Simulation summary

r2SCAN+rVV10 gives the reaction In-O + HCl → In-Cl + H-O of one molecule with one In-O bond in InGaZnO4 with an amorphous structure (one 2.12 Å bond, chosen for its low-lying saddle point, between the attacked In (bonded to 6 O) and the leaving O (bonded to 1 Zn and 2 In, at 116° and 138° to the bond)) (remark: this method missed its lab check on reaction energies; a learned potential made the glass; other bonds change too; the search is unsure in glasses with a metal; the molecule falls apart with no barrier) a free energy of reaction (each gas at 1 bar, 25 °C) of 0.19 eV, a free energy of reaction (each gas at 1 bar, 400 °C) of 0.79 eV and a free energy of reaction (each gas at 1 bar, 900 °C) of 1.56 eV.